Computed values

Task: estimate the DD-r²SCANH with spin-orbit coupling result for SrPo (strontium polonide) (Fm-3m).
Answer: bandgap difference (lowest direct − fundamental, DD-r2SCANH) 0.25 eV

Q: What does DD-r²SCANH give for akimotoite (MgSiO3) (R-3)?
A: The bandgap difference (lowest direct − fundamental, DD-r2SCANH) is 0.09 eV.